DFT results

SiO2 (amorphous, 4.1 surface OH per nm²), C atom (in a molecule with no bond to the surface; bonded to 2 H, O and C) of intact adsorbed BuOH, coverage 0.69 × 10¹⁴ cm⁻² | r²SCAN ΔSCF on r²SCAN+rVV10 geometries (remark: its lab check passed, but had no case like this; one small patch, and a learned potential made the glass; the surface is metastable, as it has a lower form) | C 1s binding energy (referenced to the vacuum level of the adsorbate-free surface, calibrated to one measured line) 291.94 eV